PET-MAD-S 1.6 (machine-learned potential) run on Ba₃Al₂Sn₂ (No. 71) finished: E_f = -0.65 eV per atom
PET-OMAD-S (machine-learned potential) run on Ta₆AlGeC₄ (No. 187) finished: E_f = -0.61 eV per atom
SCAN run on Fe4GeSi3 (R3) (remark: doubtful: it includes the strain energy of another functional's geometry) finished: E_f = -0.28 eV per atom
PBE run on Ag2PbSiS4 (C2/m) finished: E_f = -0.19 eV per atom
PBEsol run on TiW₃O₈ (No. 10) finished: E_f = -2.23 eV per atom
PBE+D3(BJ) run on W₃NbS₄Se₄ (No. 187) finished: E_f = -0.80 eV per atom
PBE run on Ta₂NbN₃ (No. 44), ordered Imm2 structure with 50% unlike-atom pairs (remark: doubtful: it includes the strain energy of another functional's geometry) finished: E_f = -1.14 eV per atom
PBE run on InGa₂As₂Bi (No. 156) finished: E_f = -0.11 eV per atom
SevenNet-0 (machine-learned potential) run on InAlTe3 (P63/mmc) finished: E_f = -0.28 eV per atom
r2SCAN+D3(BJ) run on NbVCSi (No. 160) (remark: doubtful: it includes the strain energy of another functional's geometry) finished: E_f = -0.44 eV per atom
PET-OMAD-S (machine-learned potential) run on HfVN₂ (No. 187) finished: E_f = -1.49 eV per atom
r2SCAN+D3(BJ) run on ZnCdTe₂ (No. 115) finished: E_f = -0.52 eV per atom
r²SCAN run on TiO₂ (No. 181) (remark: doubtful: it includes the strain energy of another functional's geometry) finished: E_f = -3.22 eV per atom [measured: TiO2 (phase not stated): formation enthalpy = -945.4 kJ/mol]
PET-OMat-S+D3(BJ) (machine-learned potential) run on ZrPtGe (F-43m) finished: E_f = -1.00 eV per atom
PBE run on Ta₃Li (No. 223) (remark: doubtful: it includes the strain energy of another functional's geometry) finished: E_f = 0.44 eV per atom
MS2 run on B₂Al₂N₃P (No. 6) (remark: doubtful: it includes the strain energy of another functional's geometry) finished: E_f = -0.84 eV per atom